Computed values

r²SCAN+rVV10//rev-vdW-DF2 gives the reaction AlCl3* + NiCl2* → AlCl4* + NiCl* on Al-terminated Ni2Al3(10-11) (remark: this method puts whole depositions too far uphill) a reaction energy (each species adsorbed separately) of 0.61 eV.
r²SCAN+rVV10//rev-vdW-DF2 predicts that the reaction Ru(dmbd)(CO)* → Ru(dmbd)* + CO* on Al/Ru-terminated RuAl(110) (dmbd: 2,3-dimethylbutadiene) (remark: this method puts whole depositions too far uphill; the slab's lower magnetic state isn't used) has a reaction energy (each species adsorbed separately) of 0.01 eV.
optB88-vdW//rev-vdW-DF2 predicts that cyclo[C(O)CHCHCHCHCH]_ad → CHCHCHCHCHCO_ad on the (100) surface of Rh (remark: not checked against measurements) has a reaction energy (each species adsorbed separately) of 0.35 eV.
r²SCAN+rVV10//rev-vdW-DF2 predicts that the reaction CH3NC(CH3)NCH2* → CH3NC(CH3)N* + CH2* on Sc/Si-terminated ScSi(010) (axes c < a < b) (remark: not checked against measurements) has a reaction energy (each species adsorbed separately) of -0.09 eV.
RPBE//r²SCAN+rVV10 gives the reaction O-GaMe2* + OH → O-GaMe(CH2)* + H2O (hydrogen abstraction by a radical; following O-H* + GaMe3 → O-GaMe2* + CH4; the grafted Ga is bonded to one O and one OH of the surface) on (101) surface of α-cristobalite SiO2 with 4.9 Q³ silanols per nm² (1.63 nm² cell) (remark: not checked against measurements) a reaction energy (from the separated reactants to the separated products) of -0.78 eV, a reaction energy (from the separated reactants to the adsorbed products, before desorption) of -0.70 eV and a desorption energy of the gaseous product of -0.08 eV.
r²SCAN+rVV10//rev-vdW-DF2 predicts that the O-transfer step from adsorbed CO2 to the Ir(100) surface, CO2* → CO* + O* (remark: not checked against measurements) has a reaction energy (each species adsorbed separately) of -0.84 eV.
HSE06-D3(BJ)//r²SCAN+rVV10 predicts that the etch step (*Ge)2(*GeI)GeI + H(g) → Ge-H-Ge, with the radical bridging the two atoms whose bond has parted (H• breaking the Ge-Ge dimer bond) on Ge(100)-(2×1) slab fully I-capped at the dimers, one I per dimer atom (1.28 nm² cell) (remark: not checked against measurements; other bonds change too; the product isn't quite the equation's) has a reaction energy (from the separated reactants to the product, at the best site found) of -1.08 eV.
r²SCAN+rVV10//rev-vdW-DF2 gives ZrBr2* → ZrBr* + Br* on D0₂₃-ZrAl3(110), Al-terminated (remark: this method puts whole depositions too far uphill) a reaction energy (each species adsorbed separately) of 0.10 eV.
RPBE//rev-vdW-DF2 gives Zn(C2H5)_ads + H_ads → Zn_ads + C2H6_ads on the (111) surface of platinum (remark: this method puts whole depositions too far uphill) a reaction energy (each species adsorbed separately) of -0.04 eV.
RPBE//rev-vdW-DF2 predicts that the surface reaction Si3H8* → SiH3SiHSiH3* + H* on silicon-terminated NbSi2(10-12) precovered with 7.8 CH3O/nm² (1.53 nm² cell) (remark: not checked against measurements; the surface itself rearranges; an adsorbed state may be short-lived; it may split as it lands; the layer rearranges into a higher form than its reference, and a lower one may exist) has a reaction energy (each species adsorbed separately) of 2.20 eV.
r²SCAN+rVV10 predicts that the reaction SiCl3* → SiCl2* + Cl* (further dissociation; following Si2Cl6 → SiCl3* + SiCl3*; the grafted Si is bonded to one O of the surface; SiCl3 = trichlorosilyl) on bare monoclinic HfO2(-111) (1.31 nm² cell) (remark: not checked against measurements) has a reaction energy of -0.06 eV and a reaction energy (to the product, at the best site found) of -0.34 eV.
rev-vdW-DF2 predicts that the reaction Mo((CH3)3CN)2(N(CH3)2)2* → Mo((CH3)3CN)(N(CH3)2)2* + (CH3)3CN* on Si-terminated Mo5Si3(110) (remark: this method puts whole depositions too far uphill) has a reaction energy (each species adsorbed separately) of -1.66 eV.
r²SCAN+rVV10//rev-vdW-DF2 predicts that CC(O)CC(CF3)O* dissociating to CCCC(CF3)O* + O* on Al/Cu-terminated θ-CuAl2(101) (remark: not checked against measurements; the surface itself rearranges) has a reaction energy (each species adsorbed separately) of -0.94 eV.
RPBE//rev-vdW-DF2 gives decomposition of adsorbed CH2C(CH)CH2 to adsorbed CH2CCH and adsorbed CH2 on Hf/N-terminated HfN(100) (remark: not checked against measurements) a reaction energy (each species adsorbed separately) of 0.60 eV.
RPBE//rev-vdW-DF2 predicts that the reaction H2O2* → 2 OH* on Mo(110) precovered with 2.3 (EtCp) per nm² (1.75 nm² cell) (remark: not checked against measurements; an adsorbed state may be short-lived) has a reaction energy (each species adsorbed separately) of -4.56 eV.
rev-vdW-DF2 gives the transfer of one oxygen atom from adsorbed MoOBr to the Mo/N-terminated β-Mo2N(001) surface to leave adsorbed MoBr (remark: this method puts whole depositions too far uphill) a reaction energy (each species adsorbed separately) of 1.28 eV.
rev-vdW-DF2 predicts that Al(CH3)2ClI* + Cu* ⟶ Al(CH3)ClI* + Cu(CH3)* on the mixed Al-Cu termination of the η2 phase of CuAl, (001) with axes b < c < a (remark: this method puts whole depositions too far uphill) has a reaction energy (each species adsorbed separately) of -0.64 eV.
RPBE//rev-vdW-DF2 gives the reaction NH3* + O* → NH2* + OH* on Al-terminated NiAl(100) (remark: not checked against measurements) a reaction energy (each species adsorbed separately) of -0.48 eV.
HSE06-D3(BJ)//r²SCAN+rVV10 gives the ligand transfer F* + AlCl(CH3)2 → Cl* + AlF(CH3)2, which hands Cl to a top Mg atom (originally bonded to 5 F) on (110)-oriented MgF2 surface (1.58 nm² cell) (remark: not checked against measurements; the ligand ends on another atom) a reaction energy (from the most strongly bound state found to the separated products) of 2.24 eV.
RPBE//r²SCAN+rVV10 predicts that the etch step (*N)3SiF + H(g) → (*N)2SiF• + *NH (H• breaking the Si-N back bond, from the N side) on amorphous Si3N4 terminated with 4.3 F atoms and 4.3 NH groups per nm² (at a site with one Si that starts bonded to F at 1.58, N at 1.73, N at 1.77 and N at 1.80 Å, whose 1.73 Å bond breaks, 1.16 nm² cell) (remark: not checked against measurements; its edge-sharing tetrahedra may be unusually reactive; one patch of a glass that a learned potential made; one site of one small amorphous model; other bonds change too; the surface is metastable, as it has a lower form) has a reaction energy (from the separated reactants to the product) of 1.08 eV.
HSE06-D3(BJ)//r²SCAN+rVV10 gives the ligand transfer F* + SOCl2 → Cl* + SOFCl, which hands Cl to a top Zr atom (originally bonded to 5 F and 3 O) on fluorine-terminated m-ZrO2(-111) with a F surface density of 18.0 nm⁻² (1.33 nm² cell) (remark: not checked against measurements; other bonds change too; the ligand ends on another atom; the starting site has a lower form; the surface is metastable, as it has a lower form) a reaction energy (from the separated reactants to the separated products) of 0.19 eV.
r²SCAN+rVV10 gives the etch step *RuO2F + *F → RuO2F2(g) (the Ru is an adatom, and takes F from the terrace) on Ru(10-10) + 1.1 F nm⁻² (terrace) (0.92 nm² cell) (remark: not checked against measurements; r2SCAN+rVV10's magnetism here may be an artefact; the initial surface has a lower form) a reaction energy (to the separated products) of 7.01 eV and a reaction energy (to the adsorbed product in its lowest form found) of 0.05 eV.
rev-vdW-DF2 predicts that the reaction Ti(CH2)(CH3)Cp2* → Ti(CH3)Cp2* + CH2* on Si-terminated TiSi(210) (axes b < c < a) (remark: this method puts whole depositions too far uphill) has a reaction energy (each species adsorbed separately) of -0.10 eV.
r²SCAN+rVV10 predicts that the reaction O-H* + Ti(OiPr)4 → O-Ti(OiPr)3* + iPrOH (first ligand exchange) on Cl-treated α-Al2O3(0001) with 5.1 terminal Cl and 5.1 μ-OH per nm² (1.37 nm² cell) (remark: not checked against measurements) has a reaction energy (from the separated reactants to the separated products) of -0.29 eV, a reaction energy (from the separated reactants to the separated products, at the best site found) of -0.45 eV, a reaction energy (from the separated reactants to the adsorbed products, before desorption) of -0.70 eV and a desorption energy of the gaseous product of 0.41 eV.